## ZrPd2CoSi4 in Pm
r²SCAN results
mean bond length between the Co site and its 6 nearest neighbours: 2.270 Å

## monoclinic CoPS3 in C2/m, monoclinic
r2SCAN+rVV10 results
mean bond length between the Co site and its 6 nearest neighbours: 2.321 Å